Formula & Space group & Case & measured & Method & Result \\
\hline
Sn5TeS4 & Cmc2_1 & - & - & r2SCAN & density ρ 5.11 g/cm³; E_hull (compound itself excluded from the hull) 33 meV atom⁻¹; crystal binding energy relative to isolated atoms 3.45 eV atom⁻¹ \\
KVO3 & Pma2 & (010) surface & - & r2SCAN & ionization potential (IP) 6.61 eV \\
VO2F & Cmm2 & - & - & HSE06, on the structure from r2SCAN+U & ion-clamped dielectric constant from the HSE06 hybrid functional 3.74 \\
RuRh3Be16Al4 & P3m1 & - & - & r2SCAN, quasi-harmonic to first order & average linear CTE at 300 K (r2SCAN) 8.8 10⁻⁶/K; r²SCAN mean coefficient of linear thermal expansion (CLTE) between 300 and 1000 K 11.1 10⁻⁶/K; average Grüneisen parameter at 300 K (r2SCAN) 1.46; isochoric temperature derivative of pressure at 300 K from r2SCAN 4.42 MPa/K \\
Sc3Zr2N5 & Immm & spin-orbit: if heavy & - & r2SCAN & ρ_ph(300 K) along the best-conducting direction (r2SCAN, SOC-corrected where applicable) 10.53 μΩ·cm; resistivity along the most resistive direction divided by that along the least resistive (r²SCAN, any spin-orbit correction included) 1.83; Ziman resistivity ρ_e-ph at T = 77 K 0.59 μΩ·cm; relative increase in electron-phonon resistivity with temperature at 300 K in r²SCAN (spin-orbit correction included, if any) 0.498 % per K; electron Drude lifetime τ_D at T = 300 K from r2SCAN, with spin–orbit correction if any 13.0 fs; Drude plasma energy at the r2SCAN level, with any correction for the spin-orbit interaction 5.37 eV \\
CuSbTe & C2/m & - & - & r2SCAN+rVV10 & density ρ 6.21 g/cm³; E_hull (compound itself excluded from the hull) 100 meV atom⁻¹; crystal binding energy relative to isolated atoms 3.12 eV atom⁻¹; DOS at the Fermi level 0.093 per eV per atom \\
AgCuMgGeTe4 & I-4 & (116)-oriented surface & - & r2SCAN+rVV10 & E_surf 0.52 J m-2 \\
MnGaN2 & Pna2_1 & - & - & r2SCAN & formation energy per atom -0.42 eV atom⁻¹ \\
ScNb3O6 & P6_322 & gap: HSE06, wavelength: 1550, thickness: 500 & - & r2SCAN with independent particles and HSE06's gap, at 1550 nm & refractive index n at 1550 nm (below the direct band gap) 2.96; double refraction at 1550 nm (if that is longer than the direct-gap wavelength) 0.884 \\
SiC & Pbca & - & SiC (β, cubic, F-43m): formation enthalpy -65.3 kJ/mol (298 K) & r2SCAN & formation energy per atom -0.26 eV atom⁻¹ \\
Mn2Si3 & P-4c2 & - & - & r2SCAN & formation energy per atom -0.12 eV atom⁻¹ \\
LiWSbO6 & Pbcn & - & - & r2SCAN & total magnetic moment per atom 0.00 μB per atom \\